Simulation summary

monoclinic β-Ga$_2$O$_3$ (C2/m) with 4.17% of the Ga atoms replaced by Sn (1.6×10²¹ cm⁻³), charge-neutral periodic doping, site bonded to 6 oxygen atoms, cell fixed to the undoped r2SCAN lattice, dopant site symmetry m, no spin-orbit interaction by LAK on r2SCAN geometries (remark: not checked against measurements) → band velocity relative to the undoped band's (corrected for the array's band folding, at the Fermi surface) 1, spectral weight kept by the unfolded band (at the Fermi surface) 96 %, share of the band on Sn (at the Fermi surface) 6.3 %, share of the band on the replaced atom before doping (at the Fermi surface) 2.1 %
monoclinic β-Ga$_2$O$_3$ (C2/m) with 1.67% of the O atoms replaced by H (9.5×10²⁰ cm⁻³), periodic neutral impurity centers of C$_s$ symmetry, first shell of 3 Ga with 1 in tetrahedral coordination, pristine r2SCAN lattice vectors, non-SOC calculation by TASK on r2SCAN geometries (remark: not checked against measurements; another form is close in energy, and other methods may prefer it) → band velocity relative to the undoped band's (corrected for the array's band folding, at the Fermi surface) 0.78, spectral weight kept by the unfolded band (at the Fermi surface) 78 %, share of the band on H (at the Fermi surface) 0.5 %, share of the band on the replaced atom before doping (at the Fermi surface) 0.8 %
InAs (space group F-43m) doped with 5.6×10²⁰ cm⁻³ Mg occupying 3.12% of the In sublattice, ordered doping with neutral centers, lattice parameters constrained to undoped r2SCAN+rVV10 values, excluding spin-orbit coupling by HSE06 on r2SCAN geometries (remark: not checked against measurements) → band velocity relative to the undoped band's (corrected for the array's band folding, at the Fermi surface) 0.98, spectral weight kept by the unfolded band (at the Fermi surface) 99 %, share of the band on Mg (at the Fermi surface) 0.3 %, share of the band on the replaced atom before doping (at the Fermi surface) 0.8 %
c-Si (Fd-3m) at a substitutional Ge doping level of 7.7×10²⁰ cm⁻³ (atomic fraction 1.56%), non-SOC calculation, ordered array of neutral impurities, host at its undoped r2SCAN lattice constants by r²SCAN (remark: not checked against measurements) → band velocity relative to the undoped band's (corrected for the array's band folding, conduction band, at the level that one electron per dopant would reach) 1, spectral weight kept by the unfolded band (conduction band, at the level that one electron per dopant would reach) 99 %, share of the band on Ge (conduction band, at the level that one electron per dopant would reach) 2.0 %, share of the band on the replaced atom before doping (conduction band, at the level that one electron per dopant would reach) 1.6 %
crystalline InP (F-43m) containing 6.25 Cd_In impurities per hundred In sites (1.2×10²¹ cm⁻³), ordered doping with neutral centers, lattice parameters constrained to undoped r2SCAN+rVV10 values, excluding spin-orbit coupling by HSE06 on r2SCAN geometries (remark: not checked against measurements) → band velocity relative to the undoped band's (corrected for the array's band folding, at the Fermi surface) 1, spectral weight kept by the unfolded band (at the Fermi surface) 87 %, share of the band on Cd (at the Fermi surface) 4.3 %, share of the band on the replaced atom before doping (at the Fermi surface) 1.6 %
germanium-doped In$_2$O$_3$ (Ia-3) containing 9.5×10²⁰ cm⁻³ of substitutional Ge_In (3.12% of that sublattice), uncharged dopants in a regular array, each next to 6 oxygen atoms, r2SCAN lattice as before doping, point symmetry -3 at the dopant, SOC ignored by LAK on r2SCAN geometries (remark: not checked against measurements; another form is close in energy, and other methods may prefer it) → band velocity relative to the undoped band's (corrected for the array's band folding, at the Fermi surface) 0.99, spectral weight kept by the unfolded band (at the Fermi surface) 97 %, share of the band on Ge (at the Fermi surface) 2.4 %, share of the band on the replaced atom before doping (at the Fermi surface) 1.8 %
crystalline InGaZnO$_4$ (R3m) containing 7.7×10²⁰ cm⁻³ of substitutional Zr on 6.25% of the In positions, non-SOC calculation, crystal with distinct Ga and Zn layers, ordered array of charge-neutral dopants, undoped lattice constants from r2SCAN by TASK on r2SCAN geometries (remark: not checked against measurements) → band velocity relative to the undoped band's (corrected for the array's band folding, at the Fermi surface) 1, spectral weight kept by the unfolded band (at the Fermi surface) 98 %, share of the band on Zr (at the Fermi surface) 0.4 %, share of the band on the replaced atom before doping (at the Fermi surface) 1.7 %
bulk GaN (P63mc) in which silicon occupies 6.25% of the gallium positions (impurity density 2.7×10²¹ cm⁻³), non-SOC calculation, ordered array of neutral impurities, host at its undoped r2SCAN lattice constants by TASK on r2SCAN geometries (remark: not checked against measurements) → band velocity relative to the undoped band's (corrected for the array's band folding, at the Fermi surface) 0.97, spectral weight kept by the unfolded band (at the Fermi surface) 92 %, share of the band on Si (at the Fermi surface) 2.4 %, share of the band on the replaced atom before doping (at the Fermi surface) 2.3 %
P63mc 4H-SiC with 1.56% substitution of Si by P (7.6×10²⁰ cm⁻³), ordered neutral k-site dopants, 4 C neighbors, undoped-host lattice (r2SCAN), site sym. 3m, w/o SOC by TASK on r2SCAN geometries (remark: not checked against measurements; another form is close in energy, and other methods may prefer it) → band velocity relative to the undoped band's (corrected for the array's band folding, at the Fermi surface) 0.96, spectral weight kept by the unfolded band (at the Fermi surface) 96 %, share of the band on P (at the Fermi surface) 4.4 %, share of the band on the replaced atom before doping (at the Fermi surface) 0.9 %
2H-WS2 (P63/mmc) with Cl on 1% of the S sites (3.7×10²⁰ cm⁻³), bulk layered crystal, periodic array of neutral dopants, at the undoped r2SCAN+rVV10 lattice, no spin-orbit coupling by r2SCAN on r2SCAN+rVV10 geometries (remark: not checked against measurements; its carriers are neither clearly free nor bound) → band velocity relative to the undoped band's (corrected for the array's band folding, conduction band, at the level that one electron per dopant would reach) 0.78, spectral weight kept by the unfolded band (conduction band, at the level that one electron per dopant would reach) 65 %, share of the band on Cl (conduction band, at the level that one electron per dopant would reach) 4.1 %, share of the band on the replaced atom before doping (conduction band, at the level that one electron per dopant would reach) 0.3 %
InGaZnO4 (R3m) with B on 25% of the In sites (3.1×10²¹ cm⁻³), crystal with Ga and Zn in separate layers, periodic array of neutral dopants, at the undoped r2SCAN lattice, site symmetry m, no spin-orbit coupling by LAK on r2SCAN geometries (remark: not checked against measurements; the host is distorted throughout the cell) → band velocity relative to the undoped band's (corrected for the array's band folding, conduction band, at the level that one electron per dopant would reach) 0.92, spectral weight kept by the unfolded band (conduction band, at the level that one electron per dopant would reach) 76 %, share of the band on B (conduction band, at the level that one electron per dopant would reach) 0.8 %, share of the band on the replaced atom before doping (conduction band, at the level that one electron per dopant would reach) 5.9 %
SiGe (F-43m) with B on 6.25% of the Si sites (1.5×10²¹ cm⁻³), ordered alloy, periodic array of neutral dopants, at the undoped r2SCAN lattice, no spin-orbit coupling by TASK on r2SCAN geometries (remark: not checked against measurements) → band velocity relative to the undoped band's (corrected for the array's band folding, at the Fermi surface) 1, spectral weight kept by the unfolded band (at the Fermi surface) 99 %, share of the band on B (at the Fermi surface) 3.3 %, share of the band on the replaced atom before doping (at the Fermi surface) 2.5 %